Calculated properties

r2SCAN predicts that the SnNiYb(101) surface (Pnma) (NM calculation) has a surface energy σ of 1.00 J/m2.